DFT results

According to strained cells' levels (r²SCAN, without spin-orbit coupling), La2PbTe4 [C2/m, No. 12] has a deformation potential constant E_1 for electrons of 2.1 eV.

According to strained cells' levels (r²SCAN, without spin-orbit coupling), K2Se3Zr [Cmc21, No. 36] has a deformation potential constant E_1 for electrons of 2.0 eV.